GGA-PBEsol gives Ga2Al2BAs5 (space group R3m) (+1.5% biaxial strain in the (10-10) plane) (remark: without LO-TO splitting) an ω_max(Γ) of 609 cm⁻¹.